one adsorbed zinc atom at a step with a triangular microfacet (B type) on the (111) surface of iridium
functional: transition-state theory on PBEsol with r²SCAN+rVV10's prefactor
remark: the same calculation in r2SCAN+rVV10 missed its lab check on barriers
terrace diffusion hop rate per path at 25 °C: 6e+09 s⁻¹
terrace diffusion hop rate per path at 100 °C: 2e+10 s⁻¹
terrace diffusion hop rate per path at 250 °C: 7.6e+10 s⁻¹